Computed values

Compound, System, Functional, Remark, Result
a-InGaZnO (In:Ga:Zn = 4:2:3), metal with a share of the trapped electrons at interstitial H (charge -1; with two electrons trapped on metals), HSE06 on r2SCAN geometries, "such values missed their lab check, which had only other elements; a learned potential made the glass; most sites may ionize in a larger cell; some sites include a lasting rearrangement of the glass; most sites are probably less stable than at charge +1", ¹¹⁵In C_Q magnitude (mean of 28 In sites) 276 MHz; lowest absolute value of C_Q(¹¹⁵In) across 28 sites occupied by indium 82 MHz; maximum magnitude of the ¹¹⁵In quadrupolar coupling constant C_Q over 28 In sites 444 MHz; standard deviation (1σ) of the magnitude of the ¹¹⁵In quadrupolar coupling constant C_Q over 28 In sites 100 MHz; mean magnitude of the ¹¹⁵In quadrupolar coupling constant C_Q over the 8 sites coordinated by 3 O 352 MHz; mean magnitude of the ¹¹⁵In quadrupolar coupling constant C_Q over the 15 sites coordinated by 4 O 277 MHz
a-InGaZnO (In:Ga:Zn = 4:1:1), metal with a share of the trapped electrons at an O vacancy holding one H (charge -1; with two electrons trapped on metals), r²SCAN, "such values missed their lab check, which had only other elements; a learned potential made the glass; most sites may ionize in a larger cell; some sites aren't minima in HSE06; some sites include a lasting rearrangement of the glass; most sites are probably less stable than at charge +1", mean magnitude of the ¹¹⁵In quadrupolar coupling constant C_Q over the 3 sites coordinated by 5 O 191 MHz
InGaZnO4 in a low-density amorphous state at 4.75 g/cm³, metal with a share of the trapped electrons at an O vacancy (charge 0), r²SCAN, "such values missed their lab check, which had only other elements; a learned potential made the glass; some sites aren't minima in HSE06; some sites include a lasting rearrangement of the glass", ¹¹⁵In C_Q magnitude (mean of 32 In sites) 255 MHz; lowest absolute value of C_Q(¹¹⁵In) across 32 sites occupied by indium 112 MHz; maximum magnitude of the ¹¹⁵In quadrupolar coupling constant C_Q over 32 In sites 445 MHz; standard deviation (1σ) of the magnitude of the ¹¹⁵In quadrupolar coupling constant C_Q over 32 In sites 90 MHz; mean magnitude of the ¹¹⁵In quadrupolar coupling constant C_Q over the 15 sites coordinated by 3 O 290 MHz; mean magnitude of the ¹¹⁵In quadrupolar coupling constant C_Q over the 15 sites coordinated by 4 O 221 MHz
amorphous ternary oxide containing indium and zinc in a mole ratio of 1 to 1, nearest metal to an H on metal at an O vacancy holding two H (charge 0), LAK on r2SCAN geometries, "such values missed their lab check, which had only other elements; a learned potential made the glass; most sites include a lasting rearrangement of the glass", ¹¹⁵In C_Q magnitude (mean of 5 In sites) 264 MHz; lowest absolute value of C_Q(¹¹⁵In) across 5 sites occupied by indium 101 MHz; maximum magnitude of the ¹¹⁵In quadrupolar coupling constant C_Q over 5 In sites 393 MHz; standard deviation (1σ) of the magnitude of the ¹¹⁵In quadrupolar coupling constant C_Q over 5 In sites 108 MHz
amorphous In-Ga-Zn oxide (In:Ga:Zn = 5:1:3), nearest metal to an H on metal at an O vacancy holding two H (charge 0), HSE06 on r2SCAN geometries, "such values missed their lab check, which had only other elements; a learned potential made the glass; some sites include a lasting rearrangement of the glass", ¹¹⁵In C_Q magnitude (mean of 6 In sites) 299 MHz; lowest absolute value of C_Q(¹¹⁵In) across 6 sites occupied by indium 188 MHz; maximum magnitude of the ¹¹⁵In quadrupolar coupling constant C_Q over 6 In sites 462 MHz; standard deviation (1σ) of the magnitude of the ¹¹⁵In quadrupolar coupling constant C_Q over 6 In sites 108 MHz
amorphous In-Ga-Zn oxide (In:Ga:Zn = 3:1:2), metal atom (of those within 4 Å) whose 1s level changes most at interstitial H (charge +1), r²SCAN, "such values missed their lab check, which had only other elements; a learned potential made the glass; some sites aren't minima in HSE06; some sites include a lasting rearrangement of the glass", ¹¹⁵In C_Q magnitude (mean of 10 In sites) 225 MHz; lowest absolute value of C_Q(¹¹⁵In) across 10 sites occupied by indium 120 MHz; maximum magnitude of the ¹¹⁵In quadrupolar coupling constant C_Q over 10 In sites 326 MHz; standard deviation (1σ) of the magnitude of the ¹¹⁵In quadrupolar coupling constant C_Q over 10 In sites 69 MHz; mean magnitude of the ¹¹⁵In quadrupolar coupling constant C_Q over the 4 sites coordinated by 5 O 233 MHz; mean magnitude of the ¹¹⁵In quadrupolar coupling constant C_Q over the 6 sites coordinated by 6 O 220 MHz
a-InGaZnO (In:Ga:Zn = 10:1:1), nearest metal to an H on metal at an O vacancy holding one H (charge +1), HSE06 on r2SCAN geometries, "such values missed their lab check, which had only other elements; a learned potential made the glass", ¹¹⁵In C_Q magnitude (mean of 11 In sites) 179 MHz; lowest absolute value of C_Q(¹¹⁵In) across 11 sites occupied by indium 68 MHz; maximum magnitude of the ¹¹⁵In quadrupolar coupling constant C_Q over 11 In sites 336 MHz; standard deviation (1σ) of the magnitude of the ¹¹⁵In quadrupolar coupling constant C_Q over 11 In sites 86 MHz; size of the quadrupole coupling C_Q of ¹¹⁵In (mean over the 7 sites where it's bonded to 4 O and 1 H) 202 MHz; size of the quadrupole coupling C_Q of ¹¹⁵In (mean over the 3 sites where it's bonded to 5 O and 1 H) 161 MHz
amorphous In-Ga-Zn oxide (In:Ga:Zn = 1:2:1), metal with a share of the trapped electrons at an O vacancy (charge 0), LAK on r2SCAN geometries, "such values missed their lab check, which had only other elements; a learned potential made the glass; some sites include a lasting rearrangement of the glass", ¹¹⁵In C_Q magnitude (mean of 11 In sites) 295 MHz; lowest absolute value of C_Q(¹¹⁵In) across 11 sites occupied by indium 160 MHz; maximum magnitude of the ¹¹⁵In quadrupolar coupling constant C_Q over 11 In sites 392 MHz; standard deviation (1σ) of the magnitude of the ¹¹⁵In quadrupolar coupling constant C_Q over 11 In sites 79 MHz; mean magnitude of the ¹¹⁵In quadrupolar coupling constant C_Q over the 7 sites coordinated by 4 O 317 MHz; mean magnitude of the ¹¹⁵In quadrupolar coupling constant C_Q over the 3 sites coordinated by 5 O 211 MHz
amorphous ternary oxide containing indium and zinc in a mole ratio of 5 to 1, metal with a share of the trapped electrons at an O vacancy (charge 0), r²SCAN, "such values missed their lab check, which had only other elements; a learned potential made the glass; most sites may ionize in a larger cell; some sites aren't minima in HSE06; some sites include a lasting rearrangement of the glass", ¹¹⁵In C_Q magnitude (mean of 10 In sites) 234 MHz; lowest absolute value of C_Q(¹¹⁵In) across 10 sites occupied by indium 144 MHz; maximum magnitude of the ¹¹⁵In quadrupolar coupling constant C_Q over 10 In sites 342 MHz; standard deviation (1σ) of the magnitude of the ¹¹⁵In quadrupolar coupling constant C_Q over 10 In sites 70 MHz; mean magnitude of the ¹¹⁵In quadrupolar coupling constant C_Q over the 3 sites coordinated by 3 O 241 MHz; mean magnitude of the ¹¹⁵In quadrupolar coupling constant C_Q over the 3 sites coordinated by 4 O 226 MHz
amorphous ternary oxide containing indium and gallium in a mole ratio of 3 to 1, metal with a share of the trapped electrons at an O vacancy holding one H (charge -1; with two electrons trapped on metals), HSE06 on r2SCAN geometries, "such values missed their lab check, which had only other elements; a learned potential made the glass; most sites may ionize in a larger cell; some sites include a lasting rearrangement of the glass; most sites are probably less stable than at charge +1", ¹¹⁵In C_Q magnitude (mean of 11 In sites) 317 MHz; lowest absolute value of C_Q(¹¹⁵In) across 11 sites occupied by indium 158 MHz; maximum magnitude of the ¹¹⁵In quadrupolar coupling constant C_Q over 11 In sites 524 MHz; standard deviation (1σ) of the magnitude of the ¹¹⁵In quadrupolar coupling constant C_Q over 11 In sites 113 MHz